Simulation summary

| Crystal | Space group | Case | Functional | Remark | Surface energy [J/m2] |
|---|---|---|---|---|---|
| CaHg2 | P6/mmm | (10-12) surface | r2SCAN | - | 0.66 |
| wurtzite GaN | P63mc | (21-30) surface | r2SCAN+rVV10 | - | 2.19 |
| MgGe(BO3)2(01-12) slab | R-3, no. 148 | - | r2SCAN | - | 1.13 |
| Mg4CdSe5 | P3m1 | (01-11) surface | r2SCAN+rVV10 | perhaps lowered by a distortion | 0.66 |
| MgAgSb | I-4c2 | (100) surface | r2SCAN | may be polar | 0.63 |
| Ti3N2(11-26) slab | R-3c, no. 167 | - | r2SCAN | - | 2.46 |
| A15 Nb3Sn | Pm-3n | (210) surface | r2SCAN | - | 2.02 |
| BaHg(110) slab | Pm-3m, no. 221 | - | r2SCAN | - | 0.46 |